Task: estimate the DFT (PBE) result for Fe5Pd [P-3m1] (remark: not the ground state; doubtful: it includes the strain energy of another functional's geometry).
Answer: formation energy per atom 0.17 eV atom⁻¹

Task: estimate the vdW-DF-C09 result for TiNbN2 [P-6m2].
Answer: formation energy per atom -1.82 eV atom⁻¹

Task: estimate the DFT (PBEsol) result for orthorhombic CdZn$_4$SSe$_4$ [#44].
Answer: formation energy per atom -0.66 eV atom⁻¹

Task: estimate the SevenNet-0 (machine-learned potential) result for monoclinic TiTaGe$_2$Si$_2$ [#5].
Answer: formation energy per atom -0.44 eV atom⁻¹

Q: What does SevenNet-0 (machine-learned potential) give for rhombohedral Zr$_2$NS [#166]?
A: The formation energy per atom is -1.58 eV atom⁻¹.

Task: estimate the PET-OMat-S (machine-learned potential) result for Ge3Si3P8 [Pm].
Answer: formation energy per atom 0.12 eV atom⁻¹

Task: estimate the DFT (PBE) result for orthorhombic VTiSi$_2$ [#47].
Answer: formation energy per atom -0.42 eV atom⁻¹

Task: estimate the WC result for trigonal BiNb$_2$AsS$_4$ [#164] (remark: doubtful: it includes the strain energy of another functional's geometry).
Answer: formation energy per atom -0.90 eV atom⁻¹